{"formula": "IGZO (InGaZnO₄)", "sg": "#10", "case": "N_O–Al_Zn center, Ga and Zn ordered in rows, charge 0, on the O site with 2 Ga at 1.89 to 1.90 Å and 2 Zn at 1.99 to 2.34 Å, atom: Ga with 1 N at 1.89 Å and 3 O at 1.89 to 1.90 Å, 1.9 Å from the defect", "xc": "HSE06 ΔSCF on r2SCAN geometries", "remark": "such values missed their lab check, which had only other elements", "Ga 2p core-level shift relative to the perfect crystal [eV]": -0.33}